PBE run on Zn5STe4 (R3m) finished: directionally averaged hole effective mass (harmonic mean) = 0.193 mₑ